## bare GaN(10-10) surface, ordered monolayer of the amine C6H7N (R-NH2 → RNH2*, R = phenyl), molecular coverage 2.43 nm⁻², 2 per periodic cell
rev-vdW-DF2 results
remark: protons moved, so the layer isn't quite the equation's product
average number of molecule–surface bonds: 1.5 per molecule
average N–Ga bond length (molecule–surface): 1.96 Å
d(C_mol–Ga_surf): 2.24 Å